Computed values

With harmonic transition-state theory on r2SCAN+rVV10//rev-vdW-DF2, we obtain for the reaction Ru(Me-amd)(CO)2* → Ru(Me-amd)(CO)* + CO* on Ru(0001) (Me-amd: N,N'-dimethylacetamidinate) (remark: the same calculation in rev-vdW-DF2 missed its lab check on barriers; a ligand is bound by another atom than usual) a log10 of the forward rate coefficient in s⁻¹ at 200 °C of 8.0, a log10 of the forward rate coefficient in s⁻¹ at 300 °C of 9.0 and a log10 of the forward rate coefficient in s⁻¹ at 400 °C of 9.6.
With harmonic transition-state theory on optB88-vdW//rev-vdW-DF2, we obtain for the reaction CH3OH* → CH3O* + H* on Rh(111) precovered with 1.9 acac per nm² (1.57 nm² cell, acac: acetylacetonate) (remark: the same calculation in rev-vdW-DF2 missed its lab check on clean surfaces' barriers; the barrier may be too high, as the path starts above the reactants' lowest state) a log10 of the forward rate coefficient in s⁻¹ at 200 °C of 3.5, a log10 of the forward rate coefficient in s⁻¹ at 300 °C of 5.2, a log10 of the forward rate coefficient in s⁻¹ at 400 °C of 6.5 and a log10 of the reverse reaction rate per site in s⁻¹ at unit coverages and 300 °C of 5.7.
With harmonic transition-state theory on optB88-vdW//rev-vdW-DF2, we obtain for the reaction OC(O)CC(O)O* → CC(O)O* + CO2* on Ir(100) (remark: the same calculation in rev-vdW-DF2 missed its lab check on barriers) a log10 of the forward rate coefficient in s⁻¹ at 200 °C of 1.6, a log10 of the forward rate coefficient in s⁻¹ at 300 °C of 3.7, a log10 of the forward rate coefficient in s⁻¹ at 400 °C of 5.2 and a log10 of the reverse reaction rate per site in s⁻¹ at unit coverages and 300 °C of 6.7.
Calculations on the reaction MoO2Cl2* + Si* → MoO2Cl* + SiCl* on Mo(321) precovered with 5.4 Si per nm² (1.11 nm² cell) with harmonic transition-state theory on r2SCAN+rVV10//rev-vdW-DF2 (remark: the same calculation in rev-vdW-DF2 missed its lab check on clean surfaces' barriers; it may split as it lands; the barrier may be too low, as DFT didn't follow the whole path; may be too fast, as any rise to the separated fragments isn't counted) yield a common logarithm of the rate constant of the forward reaction in s⁻¹ per site, at 200 °C and unit coverages of 1.7, a common logarithm of the rate constant of the forward reaction in s⁻¹ per site, at 300 °C and unit coverages of 3.6 and a common logarithm of the rate constant of the forward reaction in s⁻¹ per site, at 400 °C and unit coverages of 4.9.